DFT results

Nb2PtAl3 [Cmmm]
functional: r2SCAN+SOC
density of states within about 0.2 eV of the Fermi level: 0.366 states/eV per atom